a T-phase (P42/nmc) ZrO2 (112) film with 4 layers of metal ions and vacuum on both sides (3.6 x 3.6 x 5.2 Å reference cell for hkl, uncovered surfaces) was studied in r2SCAN+rVV10 (remark: not checked against measurements; the film left that phase as it relaxed, and what it became depends on the search), where its mean nearest-neighbor cation–anion distance in cation layer 1 from the surface (two-face average) equals 2.107 Å and its mean nearest-neighbor cation–anion distance in cation layer 2 from the surface (two-face average) equals 2.130 Å.
Within optB86b-vdW on r2SCAN geometries, silver diffusion by exchange with a vacancy in NiSi (space group Pnma, no. 62) (Ni-site species + V_Ni pair, cell setting with b < a < c) (remark: not checked against measurements) is found to have a vacancy–solute binding energy, positive for attraction of 0.22 eV.
Within DD-RSH-CAM, fluorine in an interstitial position in ordered Hf0.5Zr0.5O2 (space group P-1, no. 2) (chemically ordered alloy) (remark: a lower state may be missing; this method missed its lab check) is found to have a lowest stable charge state q of -1 e.
Within r2SCAN+rVV10, a Pca2_1 HfO2 (001) slab in vacuum (8 cation layers) (polar axis ∥ c, H2O adsorbed on both sides (2 per side per 26 Å² cell), the positive side losing 1 H⁺ per cell to the negative side) (remark: not checked against measurements) is found to have a bulk-normalized polar displacement at the slab center (component along the bulk polarization) of 108 %, an in-plane polar displacement of cations relative to anions at the film centre (magnitude) of 0.002 Å and a mid-film polar displacement δz (cations relative to anions, z toward the positive face) of 0.311 Å.
Within RPBE//rev-vdW-DF2, atomic H adlayer on Al/Sc-terminated Al3Sc(111) (A = 1.16 nm²) (remark: not checked against measurements; the surface itself rearranges; at best metastable in rev-vdW-DF2) is found to have a mean reaction energy per adsorbate for forming the adlayer from H2(g), at 20.7 nm⁻² of 0.08 eV.
NH3* + Br* → NH2* + HBr* on the Si-terminated TiSi(210) surface (b < c < a) was studied in rev-vdW-DF2 (remark: this method missed its lab check), where its activation barrier with respect to the separately adsorbed reactants equals 1.79 eV.
An O atom (bonded to 1 In and 3 Zn; 3.26 Å from the defect) at an O vacancy holding two H (charge 0; as two H on metals; the missing O was bonded to 2 In and 2 Zn; nearest metals Zn at 1.9 Å, In at 2.1 Å, In at 2.2 Å, Zn at 3.0 Å and Zn at 3.3 Å) in amorphous oxide of In and Zn in the atomic ratio 1:2 was studied in HSE06 on r2SCAN geometries (remark: such values missed their lab check; a learned potential made the glass), where its ¹⁷O QCC (C_Q) equals 1.93 MHz.
the reaction RuF* → Ru* + F* on Ru(0001) precovered with 11.8 O per nm² (1.02 nm² cell) was studied in optB88-vdW//rev-vdW-DF2 (remark: the same calculation in rev-vdW-DF2 missed its lab check on clean surfaces' barriers; the top lies below the separated reactants or products), where its forward activation barrier from the adsorbed reactant equals 0.93 eV and its TS energy shift, covered minus clean surface, gas-referenced equals 0.90 eV.
gaseous MnH(CO)3 (name: tricarbonylhydridomanganese) was studied in CCSD(T)//ωB97X-D3(BJ) (remark: not checked against measurements; a large triples correction; a ground state's spin is unsure; spin-contaminated), where its first adiabatic ionization energy equals 6.83 eV.
the reaction CH2CHCHCH2* + O* → CH2CHCCH2* + OH* on the Ir(211) surface was studied in RPBE//rev-vdW-DF2 (remark: not checked against measurements), where its reaction energy with each species adsorbed separately equals 0.63 eV.
Within ωB97M-V//ωB97X-D3(BJ), the gas-phase dissociation IrCp → Ir + Cp (remark: not checked against measurements; includes a large, rough spin-orbit shift) is found to have a BDE at 0 K of 2.90 eV.
rutile TiO2 with 2 Al_Ti and 1 V_O per 8-f.u. cell (lowest arrangement found, (110) film strained 50% of the way to the lattice of IrO2, space group Cm) was studied in r2SCAN+rVV10 (remark: not checked against measurements), where its average length of the bonds to aluminum equals 1.885 Å, its minimum first-shell bond length R_min of Al equals 1.796 Å, its effective number of neighbours coordinating aluminum equals 5.5, its maximum aluminum offset with respect to its site in the ideal structure equals 0.31 Å, its average length of the bonds to titanium equals 1.935 Å and its minimum first-shell bond length R_min of Ti equals 1.768 Å.
An O atom (neighbours Ga at 1.87 Å (which has 4 O), Ga at 2.04 Å (4 O), In at 2.16 Å (4 O); 1.81 Å from the defect) at an O vacancy (charge +2; the missing O was bonded to 3 In and 1 Ga; nearest metals Ga at 2.1 Å, In at 2.3 Å, In at 2.6 Å, In at 2.6 Å and Ga at 3.3 Å) in low-density amorphous structure of InGaZnO4 at 5.53 grams per cubic centimetre was studied in r2SCAN with a full core hole (remark: such values missed their lab check; a learned potential made the glass; includes a lasting rearrangement of the glass), where its shift in the O K-edge absorption threshold with respect to the same atom without the defect equals -0.18 eV and its O K-edge XANES centroid shift (same atom, with defect minus without) equals -0.41 eV.
substitutional Cl on the S sublattice next to an adjacent V_S in the same S sublayer of unsupported monolayer 2H-WS2 was studied in rev-vdW-DF2 (remark: not checked against measurements), where its binding energy (> 0 is attractive) for neutral pair from neutral constituents equals 0.51 eV.
Within ωB97M-V//ωB97X-D3(BJ), the gas-phase dissociative ionization e⁻ + C6F14 → n-C4F9⁺ + C2F5 + 2 e⁻ (parent molecule: perfluorohexane) is found to have a thermodynamic threshold energy at 0 K of 12.57 eV.
An O atom (bonded to 3 In; 2.28 Å from the defect) at an O vacancy holding two H (charge +2; as one H on metal and a hydroxyl; the missing O was bonded to 4 In; nearest metals In at 1.9 Å, In at 2.2 Å, In at 2.3 Å, In at 2.5 Å and In at 3.7 Å) in In2O3 with an amorphous structure was studied in LAK on r2SCAN geometries (remark: such values missed their lab check; a learned potential made the glass), where its ¹⁷O QCC (C_Q) equals 2.96 MHz.
gaseous [Ge(NH2)2]2 was studied in PBE0-D3(BJ), where its shortest centre–ligand Ge–N bond length equals 1.876 Å, its d_max(Ge-N), center to ligand equals 2.065 Å, its q(Ge) of the central atom, IAO equals 0.57 e, its net atomic charge of the central germanium atom by Bader partitioning equals 1.12 e and its separation of the two central atoms equals 3.147 Å.
Within DFT (PBEsol), the band of the antisymmetric Ru-C stretch of CH bonded to two C and Ru (one mode per cell) at the reacting site after the step O-H* + RuCp2 → O-Ru(C5H5)* + CpH on α-cristobalite SiO2(101) with 4.9 single silanols per nm² (1.6 nm² cell) (remark: not checked against measurements; the product may have lower forms; rough, from few k-points) is found to have an in-plane IR intensity per cell (x + y) of 6.6 km/mol.
Within r2SCAN+rVV10, Ag (isolated adatom) on TaN (cubic phase, bare (100) surface, distorted) (without surface reaction) (remark: this method missed its lab check; the slab's magnetism may be an artefact; a soft, vacancy-free slab, unlike the real crystal) is found to have an atomic binding energy to the surface, referenced to the atom in vacuum (positive if bound) of 2.02 eV.
H3PO4-mediated Si–N bond cleavage in the Si(NH2)3-NHSi(NH2)3 cluster model of SiN_x in water (3 additional explicit water molecules, 1 M etchant, associative mechanism) was studied in ωB97M-V/SMD//B3LYP-D4 (remark: this method missed its lab check; probably overstates the barrier, as another protonated group would leave first; ωB97M-V's Si-N barriers are far below those from measured etch rates), where its ΔG‡(25 °C, largest rise from reactants or any earlier minimum) equals 36.7 kJ mol⁻¹ and its lg(k/s⁻¹) per bond from Eyring theory at 25 °C and c(etchant) = 1 mol/L equals 6.4.
Within PBE0-D3(BJ)//ωB97X-D3(BJ), the gas-phase ion-pair formation e⁻ + IrCp2 → IrCp⁺ + Cp⁻ + e⁻ (remark: not checked against measurements) is found to have a thermodynamic threshold energy at 0 K of 9.27 eV.
wurtzite AlN with Mg on 8.33% of the cation sites and O on 8.33% of the anion sites (relaxed lattice parameters and positions (zero stress), one Al44Mg4N44O4 SQS, no configurational averaging) was studied in r2SCAN+rVV10, where its mean Bader charge on Al atoms equals 2.50 e, its mean Bader charge on Mg atoms equals 1.70 e, its mean Bader charge on N atoms equals -2.50 e and its mean Bader charge on O atoms equals -1.78 e.
Platinum substituting for magnesium in MgO (space group Fm-3m, no. 225) (q = +2) was studied in r2SCAN meta-GGA, where its nearest-neighbor Pt–O distance (6 O atoms) equals 2.04 Å and its Pt–O bond-stretching stiffness for each of the 6 O atoms closest to Pt equals 12.7 eV/Å².
the gas-phase dissociation Zr(GeH3)Cl3⁺ → ZrCl3⁺ + GeH3 was studied in ωB97M-V//ωB97X-D3(BJ) (remark: not checked against measurements), where its dissociation energy at 0 K equals 1.32 eV.